Computed values

Ba$_3$Al$_3$Si$_2$ (Cmcm) was studied in DFT (r2SCAN), where its net spin moment equals 0.00 μB per atom.
LiVAs (P4/nmm) was studied in DFT (PBEsol), where its net spin moment equals 0.00 μB per atom.
ZnNiGe$_2$O$_6$ (R3) was studied in r2SCAN+U, where its net spin moment equals 0.00 μB per atom.
Al$_2$SiTe (I$\bar{4}$2d) was studied in HSEsol, where its net spin moment equals 0.00 μB per atom.
rock salt HgPo was studied in r2SCAN+rVV10, where its net spin moment equals 0.00 μB per atom.
Dy4Ni2Hg5 (P2/m) was studied in r2SCAN+rVV10 (remark: 4f moments left out), where its net spin moment equals 0.00 μB per atom.
Within r2SCAN+rVV10, Al$_2$TeSe$_4$ (I4/m) is found to have a net spin moment of 0.00 μB per atom.
ThTiO$_4$ (I4$_1$/a) was studied in DFT (r2SCAN), where its net spin moment equals 0.00 μB per atom.
Within hybrid DFT (HSE06), AgCuHgSnS$_4$ (I$\bar{4}$) is found to have a net spin moment of 0.00 μB per atom.
Na$_2$Mg$_2$Si$_5$O$_{13}$ (C2/m) was studied in DFT (r2SCAN), where its net spin moment equals 0.00 μB per atom.
UTcC$_2$ (Pnma) was studied in DFT (r2SCAN), where its net spin moment equals 0.27 μB per atom.
Within DFT (r2SCAN), Rb$_2$Zn$_2$O$_3$ (C2/m) is found to have a net spin moment of 0.00 μB per atom.
Within DFT (r2SCAN), SrZnSbF (P4/nmm) is found to have a net spin moment of 0.00 μB per atom.
CsK(ClO4)2 (R-3m) was studied in DFT (r2SCAN), where its net spin moment equals 0.00 μB per atom.
Within HSE06+D3, Th$_3$N$_4$ (R$\bar{3}$m) is found to have a net spin moment of 0.00 μB per atom.
ScTiSb (P4/nmm) was studied in DFT (r2SCAN), where its net spin moment equals 0.00 μB per atom.
Within DFT (r2SCAN), Sc$_7$Cl$_{12}$ (R3) is found to have a net spin moment of 0.00 μB per atom.
Mn$_3$AlC (Pm$\bar{3}$m) was studied in DFT (PBEsol), where its net spin moment equals 0.74 μB per atom. Experiment gives Mn3AlC (Pm-3m) a saturation moment per atom of 0.756 μB.
CaHfGeO$_5$ (C2/c) was studied in DFT (r2SCAN), where its net spin moment equals 0.00 μB per atom.
Hf3SnO8 (P-1) was studied in DFT (r2SCAN), where its net spin moment equals 0.00 μB per atom.
Mn$_5$Ge (Cmmm) was studied in DFT (r2SCAN) (remark: the magnetic order is undecided), where its net spin moment equals 0.00 μB per atom.
orthorhombic La$_2$TiO$_5$ was studied in DFT (r2SCAN), where its net spin moment equals 0.00 μB per atom.
Within r2SCANh, In$_4$Se$_3$ (Pnnm) is found to have a net spin moment of 0.00 μB per atom.
Dy$_3$Cu$_3$Sb$_4$ (I$\bar{4}$3d) was studied in hybrid DFT (HSE06) (remark: 4f moments left out), where its net spin moment equals 0.00 μB per atom.
GaAl$_2$P$_3$ (Imm2) was studied in hybrid DFT (HSE06), where its net spin moment equals 0.00 μB per atom.
Within r2SCAN+rVV10, Na$_3$SbS$_3$ (P2$_1$3) is found to have a net spin moment of 0.00 μB per atom.
Within DFT (r2SCAN), TbAgOS (P4/nmm) (remark: 4f moments left out) is found to have a net spin moment of 0.00 μB per atom.
Sr$_4$BiAsO (I4mm) was studied in r2SCAN+rVV10, where its net spin moment equals 0.00 μB per atom.
TiNb$_4$Mo$_3$ (Pmmm) was studied in DFT (r2SCAN), where its net spin moment equals 0.00 μB per atom.
In3Se4 (R-3m) was studied in r2SCAN+rVV10, where its net spin moment equals 0.00 μB per atom.
Within r2SCAN+U, PbMn$_4$O$_8$ (C2/m) (remark: the magnetic order is undecided) is found to have a net spin moment of 1.08 μB per atom.
Within DFT (r2SCAN), Cu$_6$Ag (Immm) is found to have a net spin moment of 0.00 μB per atom.